| compound | symmetry | system | method | remark | result |
|---|---|---|---|---|---|
| CuSrF4 | I4/mcm | - | SevenNet-0 (machine-learned potential) | - | formation enthalpy -2.72 eV atom⁻¹ |
| ZnCsP | P-6m2 | -1.6% uniaxial strain along [1-100] | PBEsol+D3(BJ) | - | CBM effective mass 0.34 m₀ |
| WV3CN2 | Imm2 | - | DFT-PBEsol | - | reflectance R at λ = 589 nm 64.18 %; optical constant n at 589 nm 3.344; 589 nm extinction coefficient 4.298; optical constant n at 193 nm 1.680; 193 nm extinction coefficient 2.043 |
| Ti2FeIr2CuGa2 | I-4 | - | PET-OMat-S (machine-learned potential) | - | bulk modulus K 182 GPa |
| Ga2CuPtSr | P4/nmm | +1.5% biaxial strain in the (001) plane | PET-MAD-S 1.6 (machine-learned potential) | - | volume 19.6 Å³ per atom |
| calcium zirconium oxide | I4/mcm | - | DFT-r2SCAN | - | CBM effective mass 0.84 m₀ |
| CrNiCo4Al2 | R-3m | - | DFT-r2SCAN | - | net magnetization 0.75 Bohr magnetons per atom |
| Si | C2/m | +1.2% biaxial strain in the (010) plane | Stillinger-Weber (force field) | - | strain-induced change in total energy 3.147 meV/atom; mean in-plane stress (negative in compression) 1.957 GPa |
| Mg2Fe3Ga | R-3m | - | PBEsol+SOC | - | net magnetization 0.99 Bohr magnetons per atom |
| PtPd2CoS6 | R-3 | - | MGGAC | - | N(E) within ~0.2 eV of EF 0.451 states/eV per atom |
| In3AlRh2Cu2Fe4Hf4 | Fmm2 | - | DFT-HSE06 | not the ground state; doubtful | formation enthalpy -0.36 eV atom⁻¹ |
| ScNa3Cl6 | R3 | - | PET-OMat-S (machine-learned potential) | - | volume 25.6 Å³ per atom |